First-principles data

| Crystal | Method | Remark | Result |
|---|---|---|---|
| I-42d AgAlS2(110) on I-42d ZnGeP2(110) | r2SCAN+rVV10 with dielectric-dependent hybrid r2SCAN band edges | not checked against measurements | valence offset (film less substrate) -1.49 eV; conduction offset (film less substrate) 0.44 eV |
| Ni3Sn4/Si(001) stack | r2SCAN with HSE06 band edges | this method failed its lab check | electron barrier 0.60 eV; hole barrier 0.52 eV |